## surface reaction NH₃(ads) + O(ads) → NH₂(ads) + OH(ads) on Ru(101̄5)
optB88-vdW//rev-vdW-DF2 results
remark: the same calculation in rev-vdW-DF2 missed its lab check
energy barrier measured from the isolated adsorbed reactants: 0.99 eV

## diamond cubic Si (Fd-3m), As on Si's site next to a vacancy of Si, charge 0, spin 1/2, about Cs symmetry, nucleus: Si with 4 Si at 2.35 to 2.36 Å, 3.83 Å from the atom with the most spin, mean of 2 alike
r2SCAN on HSE06 geometries results
remark: the isotropic part lacks core polarization
isotropic HFCC of ²⁹Si: -31.1 MHz
axial spin-dipolar term b of the ²⁹Si A-tensor (A∥ = a_iso + 2b): -4.81 MHz

## *Al(CH₃)₂BrCl → *Al(CH₃)BrCl + *CH₃ on the Al-terminated (110) facet of Al₃Ta
rev-vdW-DF2 results
remark: this method puts whole depositions too far uphill
reaction energy E_rxn, non-interacting separate adsorbates: -0.43 eV

## a-InGaZnO₄ at a low density of 5.53 g/cm³, Ga atom (bonded to 4 O at 1.82 to 1.86 Å), defect-free, quenched sample 1
DFT-r2SCAN results
remark: such values missed their lab check; a learned potential made the glass
⁷¹Ga quadrupolar coupling constant C_Q: 12.1 MHz
asymmetry parameter of the nuclear quadrupole interaction: 0.28

## RuAl(110) slab, initially bare, with N surface coverage of 4.0 atoms per square nanometre, reaction 1/2 N2(g) → N(surface), 1.00 nm² cell
r2SCAN+rVV10 results
remark: this method missed its lab check; r2SCAN+rVV10's magnetism here may be an artefact
mean differential reaction energy over the range from zero to this coverage: -0.92 eV
mean ΔE_rxn from 1.0 nm⁻² up to this coverage: -0.89 eV

## amorphous HfO2 with 6.7 OH per nm², reaction O-H* + HfCl4 → O-HfCl3* + HCl at a full inhibitor layer of butanethiol (bound by BuSH + OH* → C4H9S* + H2O; 3.3 per nm²), 1.19 nm² cell, gas at 10 Pa
transition-state theory on optB88-vdW//r2SCAN+rVV10 results
remark: not checked against measurements; from a constrained structure, not a true saddle; one patch of a glass that a learned potential made; with estimated vibrations
log10(r_net / s⁻¹) per site at 150 °C, competing reactions neglected: 4.0
log10(r_net / s⁻¹) per site at 250 °C, competing reactions neglected: 4.1
log10(r_net / s⁻¹) per site at 350 °C, competing reactions neglected: 4.0

## bare, unpassivated (1̄11) surface of the monoclinic polymorph of ZrO₂, N atom (in C6H18N3Zr; bonded to 2 C and Zr, and to Zr of the surface; N-C 1.46 to 1.47 Å, N-Zr 2.22 Å, N-surface Zr 2.37 Å) of reacted Zr(NMe2)4 (split into C6H18N3Zr (on O and Zr) and C2H6N (on Zr)), coverage 0.75 per nm²
r2SCAN+rVV10 results
remark: other products may be lower
z coordinate relative to the highest non-hydrogen atom of the slab without adsorbate: 1.3 angstrom

## clean (110) facet of W, H2 adsorbed on a full inhibitor layer of aniline (bound by aniline → C6H6N* + ½ H2; 2.0 per nm²), 1.48 nm² cell
RPBE//r2SCAN+rVV10 results
remark: r2SCAN+rVV10 missed its lab check on layers' densities and losses; includes a rearrangement of the surface; the adsorbed molecule has a nearly broken bond
molecular adsorption energy (negative if bound): 0.03 eV